First-principles data

Q: What does RPBE on r2SCAN geometries give for Al-site Ti (Ti_Al) in niobium trialuminide (space group #139) (most favorable crystallographically distinct site) (remark: not checked against measurements)?
A: The heat of solution of titanium (references: bulk Ti and bulk Al) is 0.49 eV.